Computed values

According to PBEsol, V2BC [No. 38] has a density of states within about 0.2 eV of the Fermi level of 0.500 states/eV per atom and a mean Fermi velocity of 4.059 10⁵ m/s.